Ba2Bi2O2Te3 (C2/m) by HSE06 -> calculated band gap 1.69 eV
Ta3W5 (Cmmm) by HSE06 -> calculated band gap 0.00 eV
Cs2PbH4 (I4/mmm) by r2SCAN -> calculated smallest direct gap 0.296 eV
Al2CaSi2 (P6_3/mmc) by PET-OMAD-S (machine-learned potential) -> elastic constant C44 26.27 GPa, Poisson's ratio (Hill average) 0.280, longitudinal speed of sound in a polycrystal 6.466 km/s, transverse speed of sound in a polycrystal 3.576 km/s, elastic Debye temperature 432.4 K; vs measured: Al2CaSi2 (Al2CaSi2 type, P-3m1): Debye temperature = 390 K (calorimetric, relaxation calorimetry)
B11 CuTi, [100], [001] shear strain component = +4.5% by HSE06 -> density of states within about 0.2 eV of the Fermi level 0.420 states/eV per atom, mean Fermi velocity 4.811 10⁵ m/s, energy relative to the unstrained cell 7.308 meV/atom, shear stress 3.873 GPa
Cd5Y (F-43m) by HSE06 -> lowest optical phonon at the zone centre (negative if imaginary) 30.51 cm⁻¹
ordered Sn0.1Si0.3Ge0.6 (Cm), [010], [100] shear strain component = +1.12% by HSE06 (remark: without LO-TO splitting) -> top optical phonon 406 cm-1
In2Ru3W (P4/mmm) by PBEsol -> elastic constant C33 276.0 GPa, elastic constant C44 110.2 GPa, Poisson's ratio (Hill average) 0.344, longitudinal speed of sound in a polycrystal 4.974 km/s, transverse speed of sound in a polycrystal 2.426 km/s, elastic Debye temperature 324.3 K